Na3Se4Ta (#121), at 3 GPa
functional: r2SCAN meta-GGA
remark: doubtful: two programs disagree under PBEsol
lattice constant a: 6.293 Å

ZrNiCuZn (F-43m)
functional: PET-OMat-S (machine-learned potential)
bulk modulus: 133 GPa

Ge2NiPtTi2 (#160), -1% uniaxial strain along [0001]
functional: AM05
computed band gap: 0.8 eV

AlCuTi (#194)
functional: DFT (PBEsol)
remark: without LO-TO splitting
highest zone-center phonon: 360 cm-1